Calculated properties

crystal & theory & result \\
\hline
Pb hopping along O-Ge(for Si⁴⁺)-O at a Si(001)/SiO2 interface, model A (around 1: Si-O-Si 118° and 132°) & PET-MAD (a learned potential) & defect formation energy E_form, taking the atom in crystalline silicon as the reference 1.04 eV; reaction energy of the hop -0.628 eV \\
aluminum migrating across the O–Si(IV)–O unit around site 76 in SiO2 glass (model A, 137° and 158° Si–O–Si bridges) & HSE06 & defect formation energy E_form, taking the atom in crystalline silicon as the reference 1.99 eV; reaction energy of the hop 1.65 eV; migration barrier E_m 1.65 eV \\
oxygen adlayer on a Rh(ML)/Rh/Ru(0001) stack subjected to -2% strain & BEEF-vdW (Quantum ESPRESSO) & adsorption energy of oxygen at a coverage of 1/4 ML -1.85 eV; ν(O–surface) at 1/4 ML coverage 478 cm^-1 \\
silicon contacted by amorphous Ti0.50Si0.50 (sample 6) with Al in place of Si at site 1 of plane 2 (4 neighboring Si atoms) & a tunnelling model on r²SCAN (VASP, unrelaxed) & log₁₀(ρ_c in Ω·cm²) -9.02 \\
P-doped Rh Σ19(331) grain boundary (dopants in interstitial positions 1 and 2) & PET-MAD (a learned potential) & segregation energy normalized by the number of defects -1.42 eV; specific grain-boundary energy -1.68 J m⁻²; excess free volume 1.67 angstrom \\
As-doped a-Pt0.50Si0.50/Si contact sample 2 (dopant on Si site 1, layer 1, coordination: 2 Pt + 2 Si) & PET-MAD (a learned potential, unrelaxed) & E_seg relative to the bulk -0.159 eV \\
a Σ3 twist (110) grain boundary in Mo with S for its tight atom & LDA (CP2K, on a learned potential's structure, mesh ang: 38, transmission mesh ang: 200) & area-specific resistance (ASR) 1.000 fΩ m² \\
Sn-doped a-Ti0.50Si0.50/Si contact sample 10 (dopant on Si site 3, layer 1, coordination: 2 Ti + 3 Si) & r²SCAN (VASP, relaxed) & E_seg relative to the bulk -0.296 eV; electron injection barrier shift -0.0288 eV; ΔV (doped − undoped) 9.69 Å3 \\
(11-23) ruthenium grain boundary containing an interstitial fluorine impurity in cavity 1 & r²SCAN & segregation energy normalized by the number of defects -2.29 eV; specific grain-boundary energy 0.541 J m⁻²; excess free volume 0.526 angstrom; area-specific resistance (ASR) 0.7327 fΩ m² \\
C migration along the Si⁰–Si³⁺–O path at the Si(110)/SiO2 interface under -2.0% strain (model G, entry 7, Si–Si bond length 2.42 Å, Si–O–Si angle 128°) & PET-MAD (a learned potential) & defect formation energy E_form, taking the atom in crystalline silicon as the reference 0.812 eV; reaction energy of the hop 2.96 eV \\
Ga_Si in the film at the a-Ti0.50Si0.50/Si interface (sample 15, site 8, neighbors: 7 Ti, 2 Si) & r²SCAN (our DFT code, on VASP's structure, k points: 4) & E_seg relative to the bulk -0.414 eV; electron injection barrier shift -0.0202 eV \\
arsenic diffusion via Si⁰–Si²⁺–O at the -7.0% strained Si(111)/SiO2 interface (model A, entry 20, d(Si–Si) = 2.39 Å, ∠Si–O–Si = 135°) & PET-MAD (a learned potential) & defect formation energy E_form, taking the atom in crystalline silicon as the reference 2.71 eV; reaction energy of the hop 1.15 eV \\
adsorbed oxygen on a single-layer Re skin on Pt(111) (slab strained by +8.3%) & PET-MAD (a learned potential) & adsorption energy of oxygen at a coverage of 1/4 ML -6.47 eV; incremental adsorption energy of O from 1/4 to 1/2 ML coverage -5.05 eV; differential O adsorption energy from 1/2 to 1 ML -2.80 eV; ν(O–surface) at 1/4 ML coverage 388 cm^-1 \\
silicon contacted by amorphous Mo0.33Si0.67 (sample 2) with In in place of Si at site 4 of plane 2 (4 neighboring Si atoms) & HSE06+SOC & E_seg relative to the bulk -1.39 eV; electron injection barrier shift 0.0524 eV \\
a Σ5(210) grain boundary in Cu with Si in hole 1 & r²SCAN (CP2K, on a learned potential's structure) & area-specific resistance (ASR) 0.5766 fΩ m² \\
Cu Σ5(210) GB with S inserted into cavity 1 & r²SCAN (our DFT code, on a learned potential's structure, coarse mesh) & segregation energy normalized by the number of defects -1.30 eV; specific grain-boundary energy -0.458 J m⁻² \\
O on Os/Ir/Os(0001) (ε = +4%) & r²SCAN (VASP, four layers) & adsorption energy of oxygen at a coverage of 1/4 ML -3.15 eV; ν(O–surface) at 1/4 ML coverage 474 cm^-1 \\
O/Mo(110) system after a total O2 exposure of 1000 L at T = 250 K & kinetic Monte Carlo on the mean of r²SCAN and BEEF-vdW & surface coverage of O atoms 1 ML \\
B_Si in the film at the a-Ti0.50Si0.50/Si interface (sample 8, site 9, neighbors: 6 Ti, 2 Si) & r²SCAN (VASP, relaxed) & E_seg relative to the bulk -1.03 eV; electron injection barrier shift 0.0946 eV; ΔV (doped − undoped) -2.61 Å3 \\
In for Si in plane 2 (site 4, with 1 Ni, 2 Ge and 2 Si as neighbours) at a contact of amorphous Ni0.50(Si,Ge)0.50 on Si0.5Ge0.5, sample 4 & r²SCAN (VASP, relaxed, spin orbit: False) & E_seg relative to the bulk -0.814 eV; electron injection barrier shift 0.064 eV; ΔV (doped − undoped) 8.89 Å3 \\
silicon contacted by amorphous Mo0.33Si0.67 (sample 3) with Al in place of Si at site 1 of plane 4 (4 neighboring Si atoms) & r²SCAN (VASP, relaxed, force limit: 0.01) & E_seg relative to the bulk 0.0484 eV; electron injection barrier shift 0.452 eV; ΔV (doped − undoped) -1.51 Å3 \\
Mg migration via O-Si⁴⁺-O in amorphous SiO2 (model E, around site 1, Si-O-Si angles 112° and 160°) & PET-MAD (a learned potential) & defect formation energy E_form, taking the atom in crystalline silicon as the reference -1.40 eV; migration barrier E_m 3.24 eV \\
Sb_Si defect coordinated to 2 Ge and 2 Si at site 2 in plane 4 of Si0.5Ge0.5/a-Ti0.50(Si,Ge)0.50 junction sample 13 & PET-MAD (a learned potential, unrelaxed) & E_seg relative to the bulk -0.297 eV \\
chemisorbed O on 1 ML Pt/Ru(0001) after dosing 30 L of O2 at 200 K & PET-MAD (a learned potential) & differential O adsorption energy at the final coverage -0.785 eV; mean adsorption energy of oxygen -1.18 eV \\